Crystal & Case & Functional & Remark & Result \\
\hline
clean AlN(10$\bar{1}$0) slab & C atom (in C6H18N3Ti; bonded to 3 H and N; C-N 1.47 Å; one of 5 alike) of the adsorbed product of the step Ti(NMe2)4 → Ti(NMe2)3* + NMe2*, 1.08 nm⁻² coverage & PBEsol ΔSCF on r2SCAN+rVV10 geometries & its lab check passed, but had no case like this; the product may have lower forms & binding energy E$_{b}$ of the carbon 1s level with respect to the vacuum level of the surface without adsorbates (calibrated to one measured line) 290.76 eV \\
bare monoclinic HfO2(001) & C atom (bonded to H and 2 C, and to Hf of the surface; one of 2 alike) of intact adsorbed Ru(EtCp)2, coverage 0.95 per nm² & HSE06 ΔSCF on r2SCAN+rVV10 geometries & its lab check passed, but had no case like this; the surface is metastable, as it has a lower form; partly dissociated, with a bond stretched by over 18%; a bond of the surface opens & binding energy E$_{b}$ of the carbon 1s level with respect to the vacuum level of the surface without adsorbates (calibrated to one measured line) 289.89 eV \\
silicon (100) surface (2×1) whose dimers each carry one hydrogen atom and one OH group, with all the groups on the same side of the row & C atom (in C6H18N3Sn; bonded to 3 H and N; one of 6 alike) of the adsorbed product of the step O-H* + Sn(NMe2)4 → O-Sn(NMe2)3* + HNMe2, 0.85 nm⁻² coverage & PBEsol ΔSCF on r2SCAN+rVV10 geometries & its lab check passed, but had no case like this; the surface is metastable, as it has a lower form; the product may have lower forms & binding energy E$_{b}$ of the carbon 1s level with respect to the vacuum level of the surface without adsorbates (calibrated to one measured line) 290.59 eV \\
bare W(110) & C atom (bonded to 2 H and C, and to 2 W of the surface) of intact adsorbed C2H4, coverage 0.88 per nm² & PBEsol ΔSCF on r2SCAN+rVV10 geometries & its lab check passed, but had no case like this & C 1s core-level binding energy relative to E$_{F}$ (calibrated against one experimental peak) 284.25 eV \\
bare β-Si3N4(0001) & C atom (in C12H9Co2O6; bonded to 2 C and 2 Co) of reacted dicobalt hexacarbonyl tert-butylacetylene (split into C12H9Co2O6 (on N and Si) and H (on N)), coverage 0.67 per nm² & HSE06 ΔSCF on r2SCAN+rVV10 geometries & its lab check passed, but had no case like this; the surface is metastable, as it has a lower form; other products may be lower & binding energy E$_{b}$ of the carbon 1s level with respect to the vacuum level of the surface without adsorbates (calibrated to one measured line) 289.51 eV \\
hydroxyl-terminated α-Al$_{2}$O$_{3}$(0001) at a bridging OH coverage of 15.3 nm⁻² & C atom (in a molecule with no bond to the surface; bonded to 4 C; C-C 1.51 to 1.54 Å) of intact adsorbed 2,2,6,6-tetramethyl-3,5-heptanedione (enol), 0.73 nm⁻² coverage & PBEsol ΔSCF on r2SCAN+rVV10 geometries & its lab check passed, but had no case like this & binding energy E$_{b}$ of the carbon 1s level with respect to the vacuum level of the surface without adsorbates (calibrated to one measured line) 290.75 eV \\
hydroxylated m-ZrO$_{2}$($\bar{1}$11) slab with 4.5 bridge-bonded OH per nm² of surface & C atom (bonded to 3 H and N; the lower in binding energy of 2 such) of intact adsorbed 1,3-dimethylimidazol-2-ylidene, 0.75 nm⁻² coverage & r2SCAN ΔSCF on r2SCAN+rVV10 geometries & its lab check passed, but had no case like this; a bond of the surface opens & binding energy E$_{b}$ of the carbon 1s level with respect to the vacuum level of the surface without adsorbates (calibrated to one measured line) 290.91 eV \\
clean Ru(0001) surface & C atom (bonded to 3 H and C; one of 4 alike) of intact adsorbed SiH2(NEt2)2, 0.63 nm⁻² coverage & RPBE ΔSCF on r2SCAN+rVV10 geometries & its lab check passed, but had no case like this; at best metastable, as a reacted form is lower & C 1s core-level binding energy relative to E$_{F}$ (calibrated against one experimental peak) 284.19 eV \\